First-principles data

LaHO (lanthanum hydride oxide) in #129, free carriers (electrons) / r²SCAN+SOC / highest power factor over relaxation time (with a coefficient of at least 100 microvolt per K, 600 K): 13 ×10¹⁰ W/(m K² s)
Ba3HfF10 in #63, Hf-on-Ba antisite defect (Hf_Ba), 4c position, (x, y, z) = (0, 0.11, 0.25), growth chemical potentials minimizing the defect's E_form / r²SCAN with HSE06 band edges / formation energy with Fermi level in mid gap: -2.40 eV
K2EuSiSe5 in P21/c / r²SCAN+U / Curie Weiss temperature: -0.31 K
MnFe5 in #65 / r²SCAN+SOC / magnetic anisotropy constant: 0.16 MJ/m³ / magnetic anisotropy energy: 0.012 meV per magnetic atom / magnetic anisotropy field: 0.15 T / magnetic hardness parameter: 0.17 / bound on the energy product: 299 kJ/m³